Calculated properties

- dissociation of adsorbed CH<sub>2</sub>CHCH into adsorbed CHCHCH and H on Si/Ti-terminated C54 TiSi<sub>2</sub>(131) (a < b < c setting): r2SCAN+rVV10//rev-vdW-DF2 (remark: the same calculation in rev-vdW-DF2 missed its lab check) activation energy from the adsorbed reactant 0.68 eV
- Ru(acac)2(CO)<sub>2</sub>* → Ru(CH<sub>3</sub>C(O)CHC(CH<sub>2</sub>)O)(acac)(CO)<sub>2</sub>* + H* on B-modified Ru(10-15) (B coverage 10.6 nm⁻²), 1.69 nm² cell, acac: acetylacetonate: optB88-vdW//rev-vdW-DF2 (remark: the same calculation in rev-vdW-DF2 missed its lab check on clean surfaces' barriers; the surface itself rearranges; the search may have missed a lower arrangement of the layer) activation energy from the adsorbed reactant 0.51 eV
- reaction SiH3CH3* → CH3* + SiH3* on Si-terminated NbSi2(10-12) precovered with 7.8 CH3 per nm², 1.53 nm² surface supercell: RPBE//rev-vdW-DF2 (remark: the surface itself rearranges; the barrier may be far too high, as the path may not begin at the reactant's lowest pose; the layer rearranges into a higher form than its reference, and a lower one may exist; may include a further rebuilding of the surface; only an estimate, as no saddle converged; the reactant is unbound in this method, so this means little) activation energy from the adsorbed reactant 2.39 eV
- cyclo[C(CHCH<sub>2</sub>)CHCHCHCH]* ⟶ cyclo[C(CHCH<sub>2</sub>)CCHCHCH]* + H* on NiAl(100) with Al termination: optB88-vdW//rev-vdW-DF2 (remark: the same calculation in rev-vdW-DF2 missed its lab check) activation energy from the adsorbed reactant 2.01 eV
- elementary step CH<sub>3</sub>CH* + * → CH<sub>3</sub>C* + H* on Ir(100): rev-vdW-DF2 (remark: this method missed its lab check) activation energy from the adsorbed reactant 0.19 eV
- Cl elimination from adsorbed RuCl4 to adsorbed RuCl3 on Al-terminated RuAl(100) already carrying 5.6 Cl/nm², slab area 1.07 × 10⁻¹⁴ cm² per cell: r2SCAN+rVV10//rev-vdW-DF2 (remark: the same calculation in rev-vdW-DF2 missed its lab check on clean surfaces' barriers; the barrier may be too high, as the path starts above the reactants' lowest state; the layer rearranges into a higher form than its reference, and a lower one may exist; the search may have missed a lower arrangement of the layer; may be bound too weakly, as this method favours another spin) activation energy from the adsorbed reactant 1.01 eV, apparent activation energy relative to the gas-phase reactant -4.17 eV, coverage-induced shift of the transition-state energy from its clean-surface value, both relative to the gas phase 2.30 eV
- Cl elimination from adsorbed SiH<sub>2</sub>Cl<sub>2</sub> to adsorbed SiH<sub>2</sub>Cl on Si-terminated PtSi(011) (lattice axes b < a < c) carrying 5.1 F/nm², 1.58 nm² surface supercell: rev-vdW-DF2 (remark: this method missed its lab check on clean surfaces' barriers) activation energy from the adsorbed reactant 1.78 eV, apparent activation energy relative to the gas-phase reactant 1.43 eV
- Al(CH<sub>3</sub>CH(CH<sub>2</sub>)CH<sub>3</sub>)Cl* -> Al(CH<sub>3</sub>CH(CH<sub>2</sub>)CH<sub>3</sub>)* + Cl* on D023-ZrAl<sub>3</sub>(110), Al terminated: rev-vdW-DF2 (remark: this method missed its lab check) activation energy from the adsorbed reactant 0.13 eV
- reaction Mo((CH3)3CN)2(CH3NCH2)(N(CH3)2)* → Mo((CH3)3CN)2(N(CH3)2)* + CH3NCH2* on Mo/Si-terminated tetragonal MoSi2(110): RPBE//rev-vdW-DF2 (remark: the barrier may be too low, as DFT didn't follow the whole path) activation energy from the adsorbed reactant 0.12 eV
- reaction Mo((CH3)3CN)2(N(CH3)2)2* → Mo(CH3C(CH2)(CH3)N)((CH3)3CN)(N(CH3)2)2* + H* on Mo(321) precovered with 1.8 (CH3)3CN per nm², 1.67 nm² surface supercell: RPBE//rev-vdW-DF2 (remark: it may split as it lands; the reactant is unbound in this method, so this means little) activation energy from the adsorbed reactant 2.07 eV
- dissociation of adsorbed SiCl<sub>3</sub>N(CH<sub>3</sub>)<sub>2</sub> to adsorbed N(CH<sub>3</sub>)<sub>2</sub> and SiCl<sub>3</sub> on Si-terminated HfSi(210) (lattice constants b < c < a): optB88-vdW//rev-vdW-DF2 (remark: the same calculation in rev-vdW-DF2 missed its lab check; only an estimate, as no saddle converged; further bonds break past the saddle) activation energy from the adsorbed reactant 0.03 eV, apparent activation energy relative to the gas-phase reactant -1.00 eV
- the reaction Hf(HI)(NH)I2* → Hf(NH)I2* + HI* on Hf/N-terminated HfN(100): r2SCAN+rVV10//rev-vdW-DF2 (remark: the same calculation in rev-vdW-DF2 missed its lab check; freeing the products takes more than this barrier; a reactant or product has no intact minimum) activation energy from the adsorbed reactant 0.19 eV
- reaction Co(tmeda)Cl2* → Co(CH3N(CH3)CH2CHN(CH3)CH3)Cl2* + H* on Si-terminated CoSi2(111) precovered with 5.4 CH3 per nm², 1.49 nm² cell, tmeda: tetramethylethylenediamine: r2SCAN+rVV10//rev-vdW-DF2 (remark: the same calculation in rev-vdW-DF2 missed its lab check on clean surfaces' barriers; the surface itself rearranges; only an estimate, as no saddle converged) activation energy from the adsorbed reactant 1.51 eV
- Al(CH<sub>3</sub>)<sub>2</sub>Cl* ⟶ Al(CH<sub>3</sub>)Cl* + CH<sub>3</sub>* on Al/Rh-terminated RhAl(110) with a PF<sub>3</sub> areal density of 3.0 per nm², 1.01 nm² surface supercell: rev-vdW-DF2 (remark: this method missed its lab check on clean surfaces' barriers) activation energy from the adsorbed reactant 0.05 eV, apparent activation energy relative to the gas-phase reactant -1.35 eV, coverage-induced shift of the transition-state energy from its clean-surface value, both relative to the gas phase 0.27 eV
- the reaction Zr(CH3O)(MeCp)2(CH2)* → Zr(CH3O)(MeCp)2* + CH2* on Si-terminated ZrSi2(021) (axes c < a < b): optB88-vdW//rev-vdW-DF2 (remark: the same calculation in rev-vdW-DF2 missed its lab check) activation energy from the adsorbed reactant 0.70 eV
- reaction Si2Cl6* → 2 SiCl3* on Si-terminated IrSi(011) (axes b < a < c) precovered with 7.6 Si per nm², 1.57 nm² surface supercell: r2SCAN+rVV10//rev-vdW-DF2 (remark: the same calculation in rev-vdW-DF2 missed its lab check on clean surfaces' barriers; only an estimate, as no saddle converged) activation energy from the adsorbed reactant 1.32 eV, apparent activation energy relative to the gas-phase reactant 0.71 eV
- elementary step CH<sub>3</sub>OH* ⟶ CH<sub>2</sub>OH* + H* on a Rh(211) surface precovered with hexafluoroacetylacetonate at 1.7 nm⁻², 1.78 nm² cell, hfac: hexafluoroacetylacetonate: r2SCAN+rVV10//rev-vdW-DF2 (remark: the same calculation in rev-vdW-DF2 missed its lab check on clean surfaces' barriers; the layer has a lower arrangement that the search missed; the layer rearranges into a higher form than its reference, and a lower one may exist; the search may have missed a lower arrangement of the layer; the slab's lower magnetic state isn't used) activation energy from the adsorbed reactant 0.48 eV, E<sub>a</sub> of the reverse step, with the products adsorbed apart as the reference 0.60 eV
- the reaction Co(CO)3(NO)* → Co(CO)3* + NO* on Al/Co-terminated CoAl(110) precovered with 3.3 C2H5 per nm², 0.91 nm² cell: RPBE//rev-vdW-DF2 (remark: the barrier may be too high, as the path starts above the reactants' lowest state; the program warned about an electronic state) activation energy from the adsorbed reactant 0.65 eV, apparent activation energy relative to the gas-phase reactant -0.39 eV
- the reaction SiHCH3* → CH3* + SiH* on Ni/Si-terminated NiSi(010) (axes b < a < c): r2SCAN+rVV10//rev-vdW-DF2 (remark: the same calculation in rev-vdW-DF2 missed its lab check) activation energy from the adsorbed reactant 0.89 eV
- reaction Rh(CH2CHCH2)* → Rh* + CH2CHCH2* on Si-terminated MnP-type RhSi(011) (axes b < a < c) precovered with 15.2 Si per nm², 1.58 nm² surface supercell: optB88-vdW//rev-vdW-DF2 (remark: the same calculation in rev-vdW-DF2 missed its lab check on clean surfaces' barriers; the saddle has no imaginary mode on a rigid slab; the surface itself rearranges) activation energy from the adsorbed reactant 0.41 eV, E<sub>a</sub> of the reverse step, with the products adsorbed apart as the reference 0.49 eV
- reaction Al(CH3CH(CH2)CH3)2(iPr-amd)* → Al(CH3CH(CH2)CH3)(iPr-amd)* + CH3CH(CH2)CH3* on Al/Cu-terminated θ-CuAl2(101), iPr-amd: N,N'-diisopropylacetamidinate: r2SCAN+rVV10//rev-vdW-DF2 (remark: the same calculation in rev-vdW-DF2 missed its lab check) activation energy from the adsorbed reactant 0.35 eV, apparent activation energy relative to the gas-phase reactant -0.92 eV
- reaction Ti(CH3NCH2)(N(CH3)2)* → Ti(N(CH3)2)* + CH3NCH2* on Al-terminated Al3Ti(110) precovered with 8.6 C per nm², 1.4 nm² surface supercell: r2SCAN+rVV10//rev-vdW-DF2 (remark: the same calculation in rev-vdW-DF2 missed its lab check on clean surfaces' barriers; the surface itself rearranges; the layer rearranges into a higher form than its reference, and a lower one may exist; the layer has a lower arrangement that the search missed; the barrier may be too high, as the path starts above the reactants' lowest state; may include a further rebuilding of the surface) activation energy from the adsorbed reactant 1.76 eV
- HCOOH* dissociation into HCO* and OH* on Pt(111): r2SCAN+rVV10//rev-vdW-DF2 (remark: the same calculation in rev-vdW-DF2 missed its lab check) activation energy from the adsorbed reactant 0.71 eV, apparent activation energy relative to the gas-phase reactant -0.11 eV
- TaBr<sub>4</sub>–Br bond-breaking step TaBr<sub>5</sub>* → TaBr<sub>4</sub>* + Br* on Al-terminated Al<sub>3</sub>Ta(110) with 5.0 C<sub>2</sub>H<sub>5</sub> nm⁻² preadsorbed, 1.4 nm² surface supercell: r2SCAN+rVV10//rev-vdW-DF2 (remark: the same calculation in rev-vdW-DF2 missed its lab check on clean surfaces' barriers; the layer rearranges into a higher form than its reference, and a lower one may exist) activation energy from the adsorbed reactant 0.60 eV, apparent activation energy relative to the gas-phase reactant 0.04 eV
- the reaction Si(CH3)2(OC(CF3)(CHC(CF3)(O)))* → Si(CH3)(OC(CF3)(CHC(CF3)(O)))* + CH3* on Cu(111): r2SCAN+rVV10//rev-vdW-DF2 (remark: the same calculation in rev-vdW-DF2 missed its lab check) activation energy from the adsorbed reactant 1.01 eV
- Ni(CO)<sub>4</sub>(ads) → Ni(CO)<sub>3</sub>(ads) + CO(ads) on NiSi<sub>2</sub>(111) (Si termination, H precoverage 5.2 nm⁻²), 1.15 nm² surface supercell: r2SCAN+rVV10//rev-vdW-DF2 (remark: the same calculation in rev-vdW-DF2 missed its lab check on clean surfaces' barriers; an adsorbed state may be short-lived) activation energy from the adsorbed reactant 0.24 eV
- the reaction Si3H8* → SiH3SiH2SiH2* + H* on Co/Si-terminated CoSi(100) precovered with 3.2 Me-amd per nm², 1.56 nm² cell, Me-amd: N,N'-dimethylacetamidinate: optB88-vdW//rev-vdW-DF2 (remark: the same calculation in rev-vdW-DF2 missed its lab check on clean surfaces' barriers; it may split as it lands; the layer has a lower arrangement that the search missed) activation energy from the adsorbed reactant 0.55 eV
- the reaction Mo(PF3)5* → Mo(PF3)4* + PF3* on Si-terminated Mo5Si3(110): optB88-vdW//rev-vdW-DF2 (remark: the same calculation in rev-vdW-DF2 missed its lab check) activation energy from the adsorbed reactant 0.52 eV
- the reaction H2* → 2 H* on Al-terminated γ-TiAl(110) precovered with 13.9 N per nm², 1.37 nm² cell: RPBE//rev-vdW-DF2 (remark: the surface itself rearranges; the layer rearranges into a lower form than its reference; an adsorbed state may be short-lived; the layer has a lower arrangement that the search missed; counts from the reactant's rearranged layer; the top may be too high, as its layer is in a higher form than the reactant's; may include a further rebuilding of the surface; a lower path may have been missed) activation energy from the adsorbed reactant 0.15 eV
- the reaction C2H4* → CH2CH* + H* on Al/Cu-terminated η2-CuAl(001) (axes b < c < a): RPBE//rev-vdW-DF2 activation energy from the adsorbed reactant 1.41 eV, apparent activation energy relative to the gas-phase reactant 0.60 eV
- the reaction SiH3N(C(CH3)(NCH3))(CH3)* → SiH2N(C(CH3)(NCH3))(CH3)* + H* on Sc/Si-terminated ScSi(010) (axes c < a < b): optB88-vdW//rev-vdW-DF2 (remark: the same calculation in rev-vdW-DF2 missed its lab check; it probably has a faster way to split) activation energy from the adsorbed reactant 0.29 eV, apparent activation energy relative to the gas-phase reactant -2.17 eV
- SiH<sub>2</sub>Cl<sub>2</sub>* → SiH<sub>2</sub>Cl* + Cl* on the Ni-terminated (100) surface of δ-Ni<sub>2</sub>Si (b < a < c setting) with 2.9 PF<sub>3</sub>/nm² preadsorbed, 1.05 nm² surface supercell: optB88-vdW//rev-vdW-DF2 (remark: the same calculation in rev-vdW-DF2 missed its lab check on clean surfaces' barriers; the layer rearranges into a higher form than its reference, and a lower one may exist; it may split as it lands; the barrier may be too low, as DFT didn't follow the whole path) activation energy from the adsorbed reactant 0.59 eV